formula; space group; theory; remark; result
YCuZn6; R-3m; DFT (r2SCAN); -; "wavelength of the reflectance dip 570 nm; R_min at the reflectivity dip 52 %"
Y2Ni4Ga3Ge; P-4m2; DFT (r2SCAN); -; "(ρλ)_max (worst transport axis) 20.3 ×10⁻¹⁶ Ω m²; spin polarization P of the electric current 13 %"
ScCoRuIn; F-43m; DFT (r2SCAN); -; "Fermi-level DOS projected onto Sc 3d orbitals (per eV per Sc atom) 0.60; Fermi-level DOS projected onto Co 3d orbitals (per eV per Co atom) 0.70; Fermi-level DOS projected onto Ru 4d orbitals (per eV per Ru atom) 0.75; Fermi-level DOS projected onto In 5s orbitals (per eV per In atom) 0.073; Fermi-level DOS projected onto In 5p orbitals (per eV per In atom) 0.70"
LiAcOI2; P4/nmm; r²SCAN+rVV10; -; highest ν_NQR(O) 0.084 MHz
YPdBi; P6_3mc; DFT (r2SCAN); -; "volume-normalized absorption cross section of a small nanosphere in water (400–700 nm) 10 μm²/μm³; volume-normalized absorption cross section of a small nanosphere in water (700–1350 nm) 3.5 μm²/μm³"
YSc2S4; Cmcm; DFT (r2SCAN); -; density of states at the Fermi energy 0.41 per eV per atom
Cu2MnAlSe4; I-4; hybrid DFT (HSE06); -; calculated single-spin-channel band gap 3.12 eV
Sr8CoMn2N8; C2/m; DFT (r2SCAN); -; "Fermi-level DOS projected onto Sr 4d orbitals (per eV per Sr atom) 0.048; Fermi-level DOS projected onto Co 3d orbitals (per eV per Co atom) 0.14; Fermi-level DOS projected onto Mn 3d orbitals (per eV per Mn atom) 0.88; Fermi-level DOS projected onto N 2p orbitals (per eV per N atom) 0.22"
TaP2Se6; R3; r²SCAN+rVV10; -; (ρλ)_max (worst transport axis) 729 ×10⁻¹⁶ Ω m²
double perovskite Ba2MgUO6; -; r²SCAN shifted to the HSE06 gap; -; "long-wavelength refractive index 1.99; optical permittivity ε_opt 3.96; refractive index at 589 nm 2.03; Abbe number 34; lowest photon energy with direct absorption coefficient α_dir ≥ 1 μm⁻¹ 4.01 eV; calculated onset–gap separation (E_onset − E_gap) 0.07 eV"
Sr2CaNbO6; C2/m; DFT (r2SCAN); -; "average Bader volume of Sr 17.2 Å3; average Bader volume of Ca 11.1 Å3; average Bader volume of Nb 8.7 Å3; average Bader volume of O 15.0 Å3"
K2TlBiF6; R3; DFT (r2SCAN); -; "number of electrons in occupied 3p states per K atom 6.0; DOS-weighted average of E − E_VBM over occupied K 3p states -11.36 eV; number of electrons in occupied 6s states per Tl atom 1.9; DOS-weighted average of E − E_VBM over occupied Tl 6s states -2.41 eV; number of electrons in occupied 6p states per Tl atom 0.4; DOS-weighted average of E − E_VBM over occupied Tl 6p states -3.04 eV"
CsTa(AsO4)2; C2/m; DFT (r2SCAN); -; mean atomic volume 18.0 Å3/atom
Co5Ir2; C2/m; DFT (r2SCAN); metallic, and in good metals electrons carry most of the heat; "B/G 2.18; longitudinal sound velocity 5.24 km s⁻¹; transverse speed of sound 2.79 km s⁻¹; Debye velocity 3.12 km s⁻¹; Debye temperature T_D 404 K; κ_L,min 1.1 W/(m K)"
MgGaAlTe4; I-4; r²SCAN+rVV10; -; "B/G 1.87; longitudinal sound velocity 3.42 km s⁻¹; transverse speed of sound 1.91 km s⁻¹; Debye velocity 2.12 km s⁻¹; Debye temperature T_D 199 K; κ_L,min 0.40 W/(m K)"
NiCu6Zn12; R-3; DFT (r2SCAN); -; "Re ε_r at 633 nm wavelength -16; imaginary permittivity ε″ at 633 nm 33"
C17H14O4; P-1; DFT (r2SCAN); -; r²SCAN energy gap without spin-orbit interaction 1.90 eV
Ti2IrPdCu2Al2; P-4m2; DFT (r2SCAN); -; (ρλ)_max (worst transport axis) 16.2 ×10⁻¹⁶ Ω m²
Zr2ON2; Cm; r²SCAN shifted to the HSE06 gap; -; "index of refraction at 589 nm along a principal axis tilted 4° from a 2.73; real part of the refractive index for E ∥ b at 589 nm 2.85; refractive index approximately perpendicular to (001) at a wavelength of 589 nm 2.90"
La2MgRu2; C2/c; DFT (r2SCAN); -; "modulus of rigidity (G) 25.9 GPa; elastic modulus 68.3 GPa; Poisson's ratio 0.32; density 7.18 g/cm^3; B 61.3 GPa; universal anisotropy factor A_U 0.85"
Sc2Ni6C; P4/mmm; DFT (r2SCAN); -; "Re ε_r at 633 nm wavelength -5.6; imaginary permittivity ε″ at 633 nm 25"
LaNiCuGa2; P4/nmm; DFT (r2SCAN); -; "volume-normalized absorption cross section of a small nanosphere in water (400–700 nm) 23 μm²/μm³; volume-normalized absorption cross section of a small nanosphere in water (700–1350 nm) 5.9 μm²/μm³"
La4UN5; I4; hybrid DFT (HSE06); -; calculated band gap E_g 0.00 eV
PtC10N2H8Cl4; P-1; r²SCAN+rVV10 shifted to the HSE06 gap; -; "long-wavelength refractive index 1.89; optical permittivity ε_opt 3.58; refractive index at 589 nm 1.95; long-wavelength birefringence 0.315; birefringence Δn at 589 nm 0.355; Abbe number 20"